{"formula": "CsPbBrCl2 perovskite", "sg": "P4/mmm", "case": "-3% biaxial strain in the (100) plane, other dimensions held", "xc": "DFT-PBEsol", "harmonic average of the effective mass of holes over crystal directions [m_e]": 0.118, "strain energy per atom [meV/atom]": 15.89, "mean in-plane stress σ∥ (positive = tensile) [GPa]": -2.335}
{"formula": "Bi2 O4 Rb1 Tl1", "sg": "C2", "xc": "DFT-PBE", "formation enthalpy [eV/atom]": -1.16}
{"formula": "Al1 Li1 Mn1 O4", "sg": "Pnma", "xc": "PBE+U", "lattice parameter a [Å]": 9.356, "unit-cell parameter b [Å]": 2.867, "cell length c [Å]": 10.02}
{"formula": "Ag1 Co2 Cu2", "sg": "C2/m", "case": "+2% uniaxial strain along [001]", "xc": "WC", "magnetization M [μ_B/atom]": 0.65}
{"formula": "Ir1 O8 Ta1 Ti2", "sg": "Pmmm", "xc": "SCAN", "theoretical band gap [eV]": 0.00}
{"formula": "Ge2 O5 Sc2", "sg": "P-3m1", "xc": "rev-vdW-DF2", "volume per atom [Å3/atom]": 13.1}
{"formula": "orthorhombic sodium tantalum oxide", "sg": "Pnma", "case": "at 6 GPa", "xc": "DFT-PBEsol", "longest Na–neighbour distance in the first coordination sphere [Å]": 2.683, "change in cell volume [%]": -4.263}
{"formula": "Al1 B3 N4", "sg": "Imm2", "case": "at 1.5 GPa", "xc": "r2SCAN+D3(BJ)", "longest B–neighbour distance in the first coordination sphere [Å]": 1.507, "change in cell volume [%]": -3.929}
{"formula": "CuFe4AlSe8", "sg": "F-43m", "case": "on the lattice of CuCo4AlSe8", "xc": "DFT-PBE", "average nearest-neighbour interatomic distance [Å]": 2.392, "mean distance between the iron site and the 6 closest atoms [Å]": 2.421}
{"formula": "Al1 As1 In1 Sb1", "sg": "R3m", "case": "on the lattice of InGaAsSb", "xc": "DFT-PBE", "remark": "doubtful", "elastic tensor component C44 [GPa]": 22.40, "Voigt-Reuss-Hill Poisson ratio ν_VRH": 0.277, "polycrystalline longitudinal elastic wave velocity vl [km/s]": 4.188, "polycrystalline transverse sound velocity [km/s]": 2.326, "elastic Debye temperature θD [K]": 248.7}
{"formula": "MoTe2", "case": "sheet, +6% biaxial strain in its plane", "xc": "PET-MAD-S 1.6 (machine-learned potential)", "strain energy per atom [meV/atom]": 70.90, "avg. in-plane σ2D (tension > 0) [N/m]": 4.297}
{"formula": "Co1 Pd2 Pt1 Si4", "sg": "Pm", "xc": "MS2", "theoretical band gap [eV]": 0.00}